1. Ni3Rh2AgGa4Bi [P4/nmm]: r²SCAN formation energy -0.4 eV/atom
2. Ti$_{8}$Ru$_{13}$Ge$_{7}$ [#1]: r²SCAN formation energy -0.7 eV/atom
3. LuZrGa$_{4}$ [#44]: r²SCAN formation energy -0.6 eV/atom
4. SnGe$_{17}$As$_{2}$ [#82]: r²SCAN+rVV10 formation energy 0.0 eV/atom
5. La$_{2}$CoHfO$_{6}$ [#14]: r²SCAN+U+rVV10 formation energy -3.4 eV/atom
6. Ca$_{8}$(OH)$_{14}$Te·H$_{2}$O [#8]: r²SCAN+rVV10 formation energy -1.9 eV/atom
7. Ag$_{3}$TeBr [#198]: r²SCAN+rVV10 formation energy -0.2 eV/atom
8. Ba4Mn4CrO4(SO4)7 [P3]: r²SCAN+U formation energy -2.2 eV/atom
9. Ni$_{15}$Pt$_{16}$Be$_{32}$ [#107], no spin: r²SCAN formation energy -0.6 eV/atom
10. ScZr3C3Sb [P63mc]: r²SCAN formation energy -1.0 eV/atom
11. Ti$_{4}$MoCo$_{3}$ [#123]: r²SCAN formation energy -0.3 eV/atom
12. CaLaCoCuGe$_{2}$N$_{2}$ [#25]: r²SCAN formation energy -0.7 eV/atom